formula  space group  case  functional  remark  result
pristine NiAl (110) facet  -  surface Ni atom (bonded to 6 Al and 4 Ni, and to C of the adsorbate; 0.1 Å above the adsorbate-free surface's top heavy atom) beside intact adsorbed CF2, at a coverage of 1.08/nm²  r2SCAN ΔSCF on r2SCAN+rVV10 geometries  its lab check passed, but had no case like this; at best metastable, as a reacted form is lower  core-level Ni 2p3/2 binding energy (from the Fermi level, calibrated to one measured line) 853.54 eV; core-level Ni 2p3/2 binding-energy shift (relative to the substrate's own line) 0.66 eV; initial-state part of the Ni 2p3/2 shift (relative to the substrate's own line) 0.86 eV; final-state (screening) part of the Ni 2p3/2 shift (relative to the substrate's own line) -0.20 eV
reaction of TaF5 with HCl to form TaClF4 and HF in the gas phase  -  -  ωB97X-D3(BJ)  -  Ta-Cl distance (new bond in the first product) 2.27 Å; Ta-Cl Mayer bond order (new bond in the first product) 1.19; Hirshfeld charge on the Ta in the first product 0.93 e; H-F distance (new bond in the second product) 0.93 Å; H-F Mayer bond order (new bond in the second product) 0.97
TaC  No. 225  Mo dissolved, rich limits from the elemental reference phases or the onset of spontaneous vacancy formation, neglecting secondary compound phases  optB86b-vdW on r2SCAN geometries  not checked against measurements  equilibrium activation energy of diffusion as an interstitial, from its most stable site (Ta-rich) 10.44 eV; equilibrium activation energy of diffusion as an interstitial, from its most stable site (C-rich) 11.04 eV
the gas-phase reaction ZnEt2 → ZnHEt + C2H4  -  -  transition-state theory on r2SCAN-D4//PBE0-D3(BJ)  not checked against measurements  log10 of the high-pressure rate constant in s⁻¹ (200 °C) -6.6; log10 of the high-pressure rate constant in s⁻¹ (300 °C) -3.2; log10 of the high-pressure rate constant in s⁻¹ (400 °C) -0.8
amorphous mixed oxide of indium, gallium and zinc in the atomic proportions 1:3:2  -  O atom (neighbours Ga at 1.86 Å (which has 5 O), Ga at 1.89 Å (4 O), Zn at 2.02 Å (4 O); 2.46 Å from the defect) at interstitial H (charge 0; as H on metal; nearest metals Zn at 1.8 Å, Ga at 2.4 Å, Ga at 2.6 Å, Ga at 3.1 Å and Ga at 3.3 Å)  LAK on r2SCAN geometries  a learned potential made the glass; this form is never the stable one in HSE06  isotropic ¹⁷O hyperfine coupling -31.5 MHz; principal ¹⁷O hyperfine value (smallest in size) -22.4 MHz; principal ¹⁷O hyperfine value (middle in size) -22.5 MHz; principal ¹⁷O hyperfine value (largest in size) -49.5 MHz
clean w-ZnO(10-10)  -  reaction Zn* + 2 HCl(g) + PMe3(g) → Zn vacancy holding 2 H + ZnCl2(PMe3)(g) at a top Zn atom (originally bonded to 3 O), lateral cell area of 1.34 nm²  ωB97M-V//r2SCAN+rVV10  not checked against measurements  overall reaction energy per atom removed -2.26 eV
gas-phase reaction SnCl2(OiPr)2 → SnCl2(OiPr) + OiPr  -  -  CCSD(T)//PBE0-D3(BJ)  not checked against measurements  bond dissociation enthalpy at 298 K 325.1 kJ/mol
the reaction TiF* → Ti* + F* on Si/Ti-terminated C54-TiSi2(131) (axes a < b < c)  -  -  RPBE//rev-vdW-DF2  this method puts whole depositions too far uphill  reaction energy (each species adsorbed separately) 0.49 eV